| Crystal | Symmetry | Method | Result | experiment |
|---|---|---|---|---|
| RhIr3B | P3m1, trigonal | r²SCAN | spin polarization of the current (negative for minority spin) 0.0 %; lowest intraband plasma frequency over all polarization directions 3.85 eV; maximum plasma frequency over all directions 7.50 eV; resistivity–mean free path product 6.8 10⁻¹⁶ Ω m²; best-axis resistivity scaling figure of merit ρ_0 × λ 5.2 10⁻¹⁶ Ω m²; ρ × λ (worst-case axis) 17.5 10⁻¹⁶ Ω m² | - |
| Tl2Ta3S6 | R32, rhombohedral | r²SCAN+rVV10 | average volume per atom 21 Å³ per atom | - |
| orthorhombic LaLuO3 | - | HSE06 | theoretical energy gap 6.4 eV | optical gap 5.6 eV (perovskite) |
| K2Na3TlO4 | Pnnm, orthorhombic | r²SCAN | net magnetization 0.0 μB/atom | - |
| Na2PtH2 | I4/mmm | r²SCAN | logarithmic average phonon frequency ω_log in r2SCAN 13.1 meV; λ⟨ω²⟩ (r2SCAN) 167 meV² | - |
| Ba9Nb2O8(PO4)4 | P-3m1, trigonal | HSE06 | theoretical energy gap 6.5 eV | - |
| Rb2ZrBr6 | Fm-3m, cubic | r²SCAN+rVV10 | theoretical energy gap 3.0 eV | - |
| Li2Rh3B2 | Pbam, orthorhombic | r²SCAN+rVV10 | E_form -0.5 eV per atom | - |